DFT results

Compound	Symmetry	Case	Method	N(E) within ~0.4 eV of E_F [states/eV per atom]
rhombohedral Ti2Mo5 intermetallic	R-3m	Mo-site vanadium (site 2 of 3), 1 in 20	PBEsol	0.833